When substitutional Sb in a sheet of elemental phosphorus (doped with 3.12% antimony) is calculated with revTPSS (remark: doubtful), the CBM depth below vacuum is 4.4 eV.
When an isolated sheet of ordered In0.5Ga0.5Se0.5Te0.5 (space group Cm, monoclinic) (layer count 1) is calculated with PBE+D3(BJ), the ionisation energy is 5.4 eV.